1. Zr(NEtMe)4 adsorbed on hydroxylated bixbyite In2O3(111), with 3.4 bridging OH per nm², coverage 0.56 per nm², intact: ωB97M-V//r²SCAN+rVV10 (remark: not checked against measurements; at best metastable, as a reacted form is lower in r2SCAN+rVV10; a bond of the surface opens) adsorbate binding energy E$_{b}$ (more negative = stronger binding) -1.90 eV
2. Cu (copper) (No. 225), pair of substitutional Mg and P atoms on the Cu sublattice, 108-site supercell: PBEsol on rescaled r²SCAN geometries (remark: the same calculation in r2SCAN missed its lab check on indium's pairs in Cu and Ag) binding energy E$_{b}$ in the most energetically favorable arrangement identified (positive values indicate attraction) 0.032 eV
3. rutile TiO2 (P42/mnm), Re on Ti's site, net spin 1 μB at charge +2 and 2 μB at charge +1, in a metastable form at charge +1: HISS (remark: depends on the cell's size; the host also self-traps holes; from an extrapolated curve; such barriers missed their lab check, and real ones can be far lower) classical barrier to hole trapping by the defect in charge state +1, from configuration-coordinate curves 0.62 eV
4. alpha-aluminum(III) oxide, Ir substitutional on Al, charge -1, spin 1/2, about C1 symmetry, nucleus: Ir with 6 O at 2.04 to 2.27 Å, part of the defect and with the most spin: DFT-HSE06 site spin magnetisation (Voronoi-cell integration) 0.727 electrons, net s-electron spin within the atom's projector augmented-wave sphere 0.091 electrons, integrated p spin density inside the atomic PAW sphere 0.004 electrons, d-orbital spin population in the atom's PAW sphere 0.722 electrons
5. reaction Ni(CH2CHCH2)Cp(g) + 2 chd(g) → Ni(s) + 10/3 C6H6(g) + 3 H2(g), chd: 1,3-cyclohexadiene: CCSD(T) with measured sublimation enthalpies reaction enthalpy ΔH at T = 298 K -1.33 eV
6. a-Al$_{2}$O$_{3}$/ML-MoS$_{2}$, S atom (bonded to 1 O at 1.51 Å and 3 Mo at 2.36 to 2.40 Å; 1.5 Å from the defect's centre; 1.4 Å into the monolayer MoS2 from the interface) at an O dangling bond (backed by two Al) (charge +1; 0.1 Å into the amorphous Al2O3 from the interface) in a stack: HSE06 ΔSCF on HSE06+D3(BJ) geometries (remark: atoms' shifts narrowly missed their lab check; one small model of the interface; includes a wider rearrangement of the stack; atoms move off their sites; the defect has rebonded away from its first site) S 2p core-level binding energy shift, referenced to the mean line inside monolayer MoS$_{2}$ without the defect 2.87 eV
7. reaction Ru(C2H4)Cp(CO)2* → RuCp(CO)2* + C2H4* on Ru(0001): harmonic transition-state theory on RPBE//rev-vdW-DF2 (remark: the path may rise further; only an estimate, as no saddle converged) log10(k$_{rev}$/s⁻¹) at 300 °C, per site at unit coverages 2.2
8. hydroxylated low-cristobalite SiO$_{2}$(101) with 4.9 non-geminal silanols per nm², etch step (*O)3Si(OH) + HF(g) + H2O(g) → (*O)2SiF(OH) + *OH + H2O(g) (HF breaking the Si-O back bond, with H2O as the proton's relay), 1.63 nm² cell: transition-state theory on ωB97M-V//r²SCAN+rVV10 (remark: r2SCAN+rVV10 missed its lab check on barriers; the products lie above the transition state) log10 of the surface reaction rate constant in s⁻¹ at 25 °C, from the adsorbed state -8.1, log10 of the surface reaction rate constant in s⁻¹ at 250 °C, from the adsorbed state 0.6, log10 of the surface reaction rate constant in s⁻¹ at 600 °C, from the adsorbed state 5.3
9. perovskite compound GdScO$_{3}$, (110) film at +2% biaxial strain, space group Pnma, pseudocubic axes a ≤ b, single domain at 0 K and fixed strain: r²SCAN+rVV10 with PBEsol's Born charges and ε∞ (remark: not checked against measurements) lowest principal static dielectric constant 21.0, intermediate principal component of the diagonalized static dielectric tensor 23.9, largest principal static dielectric constant 28.7
10. In-Zn-O in the amorphous phase (In:Zn at. ratio 1:5), O atom (bonded to 2 In and 1 Zn; 3.10 Å from the defect) at an O vacancy holding one H (charge +1; as H on metal; the missing O was bonded to 2 In and 2 Zn; nearest metals Zn at 1.9 Å, In at 2.2 Å, In at 2.4 Å, Zn at 2.7 Å and Zn at 3.6 Å): DFT-r2SCAN (remark: such values missed their lab check; a learned potential made the glass) ¹⁷O quadrupole coupling constant (C_Q) 4.75 MHz, asymmetry parameter of the nuclear quadrupole interaction 0.45
11. c-elemental silicon, substitutional Bi atom, charge 0, spin 1/2, about Td symmetry, nucleus: Si with 4 Si at 2.36 Å, 3.86 Å from the atom with the most spin, mean of 12 alike: DD-PBE0 on HSE06 geometries (remark: the cell is far too small for this state) site spin magnetisation (Voronoi-cell integration) 0.009 electrons
12. otherwise pristine AlN(10-10) surface, reaction OH* + H* → O* + H2(g) (elimination from an adsorbed fragment; the group's H leaves with the other site's H, and its O atom bonds to that site) at two bonded surface atoms (Al-OH and N-H), 1.23 nm² cell: r²SCAN+rVV10 (remark: not checked against measurements; its electronic state is in doubt) activation energy 4.76 eV, reverse barrier from an intermediate 0.52 eV